compound	space group	method	field gradient Vzz (Li) [×10²¹ V/m²]	field gradient's asymmetry (Li)	quadrupole coupling size (Li) [MHz]	highest NQR line (Li) [MHz]	field gradient Vzz (N) [×10²¹ V/m²]
cubic Li6NBr3	Fm-3m	DFT (r2SCAN)	-0.46	0.00	0.440	0.220	0.00